Calculated properties

[r²SCAN] orthorhombic Ti₄GaN₂ (Cmcm): surface energy of the most stable facet and termination in the N-rich limit = 1.82 J/m2, work function Φ for the most stable facet and termination at the N-rich limit = 3.83 eV